Calculated properties

HISS gives Ga2AlB2Sb5 in R3m a computed band-gap energy of 0.5 eV.
r2SCAN predicts that In2BNP2 in Cm (-2.25% uniaxial strain along [001], other dimensions held) (remark: doubtful: the gap is so narrow that the bands may be crossed or inverted) has a computed band-gap energy of 0.1 eV.